r2SCAN predicts that the aluminum carbide Al$_{2}$C [P6$_{3}$/mmc] (remark: doubtful: it includes the strain energy of another functional's geometry) has a formation energy of -0.1 eV/atom.
HSE06 gives K$_{2}$WOCl$_{5}$ [I4mm] a formation energy of -1.6 eV/atom.
LDA predicts that Zr$_{3}$WSSe$_{7}$ [Pm] (remark: doubtful: it includes the strain energy of another functional's geometry) has a formation energy of -1.0 eV/atom.
PET-OMat-S (machine-learned potential) gives the calcium magnesium bismuth arsenide Ca$_{2}$MgBiAs [Cmc2$_{1}$] a formation energy of -0.9 eV/atom.
HSE06 predicts that CoPd3 [I4/mmm] has a formation energy of -0.3 eV/atom.
PBEsol gives the titanium vanadium carbide TiVC$_{2}$ [P6$_{3}$/mmc] a formation energy of -0.7 eV/atom.
r2SCAN predicts that Mg$_{2}$Zn$_{3}$CdSe$_{4}$Te$_{2}$ [P1] has a formation energy of -0.9 eV/atom.
revTPSS predicts that ZnY$_{2}$ intermetallic [P4/mmm] (remark: doubtful: it includes the strain energy of another functional's geometry) has a formation energy of -0.2 eV/atom.
LDA predicts that Ta4GeSi7 [P4mm] (remark: doubtful: it includes the strain energy of another functional's geometry) has a formation energy of -0.5 eV/atom.
r²SCAN+rVV10 gives ZrTaZn4 [F-43m] a formation energy of -0.2 eV/atom.
PET-OMat-S+D3(BJ) (machine-learned potential) predicts that Sr2NCl [R-3m] has a formation energy of -1.7 eV/atom.
r²SCAN+rVV10 gives MgPt$_{2}$Al intermetallic [P4/mmm] a formation energy of -1.0 eV/atom.
r2SCAN predicts that ReAgF6 [R-3] has a formation energy of -2.1 eV/atom.
PET-MAD-S 1.6 (machine-learned potential) predicts that FrCs$_{2}$I$_{3}$Br$_{6}$ [C2/m] has a formation energy of -1.3 eV/atom.
RPA@r²SCAN gives BeGeN$_{2}$ [I$\bar{4}$2d] a formation energy of -0.8 eV/atom.
MS1 gives BiAsTe2S [P2/m] (remark: doubtful: it includes the strain energy of another functional's geometry) a formation energy of -0.1 eV/atom.